Calculated properties

We ran r2SCAN+rVV10 on Fm-3m CoSi2(111) on R-3m GeSb2Te4(0001) and found that its shortest interatomic distance across the interface is 2.66 angstrom and its interface dipole potential is 0.859 eV.
When the TiAl3(101)/BaS(100) interface is calculated with r2SCAN+rVV10, the shortest interatomic distance across the interface is 2.37 angstrom and the interface dipole potential is 1.91 eV.